DFT results

Formula & Space group & System & Method & Remark & Theoretical band gap [eV] \\
\hline
BaCa3Se4 & P4/mmm & (110) surface, 6.1 Å film & HSEsol & - & 3.0 \\
Ca3Sc2HfAs6 & C2/m & (010) surface, 17.7 Å film & HISS & - & 0.0 \\
Mg2CoCu3O6 & Pm & - & HSE06 & doubtful & 0.6 \\
Ga₆HgCd₂Hf₃ & C2/m & - & PBEsol & - & 0.0 \\
AgTa₂F₁₂ & P1̄ & sheet, 2L & r²SCAN+D3(BJ) & - & 0.0 \\
Sc2Ni6B & Fm-3m & (111) surface, 4.3 Å film & HSE06 & - & 0.0 \\
Al₅Cu(110) surface & Pmmm & 11.2 Å slab & HSE06 & - & 0.0 \\
Cs2AgCoCl6 & P-3m1 & - & HSE06 & - & 2.7 \\
CuMnBiSe3 & P21/m & - & r²SCAN+rVV10 & not the ground state & 0.3 \\
CrNaSe₂(112̄0) surface & R3m & 5.6 Å slab & HSE03 & - & 0.0 \\
BiCs₂F₆ & Fm3̄m & - & r²SCAN & - & 0.0 \\
SnPtCa & P6̄2m & - & r²SCAN+SOC & - & 0.0 \\
CrHf₂N₃(010) surface & Immm & 8.9 Å slab & HSE06 & - & 0.0 \\
Ti5NbAl6 & Immm & (001) surface, 5.9 Å film & HSEsol & - & 0.0 \\
PdGdSb(101̄0) surface & P6₃mc & 3.9 Å slab & HSE06 & - & 0.0 \\
AlCu₂Ni(100) surface & I4̄m2 & 3.6 Å slab & HSE06 & - & 0.0 \\